DFT results

## clean (110)-oriented NiAl surface, surface Ni atom (bonded to 6 Al and 3 Ni, and to P of the adsorbate; 0.2 Å below the adsorbate-free surface's top heavy atom; one of 2 alike) beside reacted PCl3 (split into P (on Al and Ni) and 3 × Cl (on Al and Ni)), θ = 1.08 nm⁻²
r2SCAN+rVV10 results
remark: other products may be lower
d_min(Ni–Al): 2.38 Å
longest Ni–Al bond length: 2.56 Å
d_min(Ni–Ni): 2.75 Å
largest bond length d(Ni–Ni): 2.81 Å
nickel–phosphorus bond distance to the adsorbate: 2.23 Å